Calculated properties

compound & functional & result \\
\hline
MgSiN2(010) with a Nb4AlC3(0001) overlayer & r2SCAN+rVV10 & shortest distance across 2.09 Å; interface dipole 1.25 eV \\
K2Te(110) with a PdCoO2(0001) overlayer, lattice match 3 & r2SCAN+rVV10 & shortest distance across 2.07 Å; interface dipole 4.10 eV \\
cubic C(110) with a Lu2O3(110) overlayer & r2SCAN+rVV10 & shortest distance across 1.45 Å \\
In2O3(110) with a Ti(10-11) overlayer & r2SCAN+rVV10 & shortest distance across 1.85 Å; interface dipole 0.199 eV \\
LaCuO2(01-12) with a bcc W(100) overlayer & r2SCAN+rVV10 & shortest distance across 1.94 Å; interface dipole 1.35 eV \\
P-3m1 Ta2C(10-10) on F-43m BAs(100), fit 2 & r2SCAN+rVV10 & shortest distance across 2.28 Å \\
cubic ZnS(110) with a Hf2Si(101) overlayer & r2SCAN+rVV10 & shortest distance across 2.42 Å; interface dipole -1.23 eV \\
Pm-3m PrCd(110) on R-3c LaAlO3(10-14) & r2SCAN+rVV10 & shortest distance across 2.50 Å; interface dipole 0.651 eV \\
R-3m PtTe(0001) on P63mc AlN(10-10) & r2SCAN+rVV10 & shortest distance across 2.81 Å; interface dipole -0.0774 eV \\
perovskite CaSnO3(010) with a Cu(100) overlayer & r2SCAN+rVV10 & shortest distance across 1.99 Å; interface dipole -0.0716 eV \\
CdCl2(0001) with a Co2MnSi(111) overlayer & r2SCAN+rVV10 & shortest distance across 2.49 Å; interface dipole 0.0309 eV \\
AlN(0001)A with a CoSi2(111) overlayer, lattice match 3 & r2SCAN+rVV10 & shortest distance across 1.84 Å; interface dipole 2.23 eV \\
Pm-3m TmTl(100) on Fm-3m LiF(100) & r2SCAN+rVV10 & shortest distance across 2.24 Å; interface dipole 2.60 eV \\
cubic C(110) with a SrF2(111) overlayer & r2SCAN+rVV10 & shortest distance across 1.45 Å \\
P63/mmc TaS2(0001) on R-3 ZnSnF6(01-12) & r2SCAN+rVV10 & shortest distance across 2.92 Å; interface dipole -0.0518 eV \\
Si(111) with a hexagonal BN(0001) overlayer, lattice match 2 & r2SCAN+rVV10 & shortest distance across 2.97 Å \\